DFT results

SnGeSi14C4 (Pm) by r2SCAN meta-GGA -> mean distance from Ge to its 4 nearest neighbours 2.090 Å, mean distance from Sn to its 4 nearest neighbours 2.240 Å
Zn3Si2GeP6 (C2) by HSE06 hybrid DFT -> mean distance from Ge to its 4 nearest neighbours 2.357 Å, mean distance from Si to its 4 nearest neighbours 2.278 Å
CaSnGe3O9 (C2) by HSE06 hybrid DFT -> mean distance from Ge to its 4 nearest neighbours 1.752 Å, mean distance from Sn to its 4 nearest neighbours 2.040 Å
Pd2Si5GeP4 (P1) by r2SCAN meta-GGA -> mean distance from Ge to its 4 nearest neighbours 2.356 Å
SiGe3S8 (P1) by r2SCAN+D3(BJ) -> mean distance from Ge to its 4 nearest neighbours 2.225 Å
In4PbGe3Te4 (Pm) by r2SCAN+D3(BJ) -> mean distance from Ge to its 4 nearest neighbours 2.595 Å, mean distance from Pb to its 4 nearest neighbours 2.747 Å
CaZrGe2O7 (C2) by r2SCAN meta-GGA (remark: doubtful: two programs disagree under PBEsol) -> mean distance from Ge to its 4 nearest neighbours 1.754 Å
Sn3Ge2Si7 (Cm) by DFT (PBEsol) -> mean distance from Ge to its 4 nearest neighbours 2.436 Å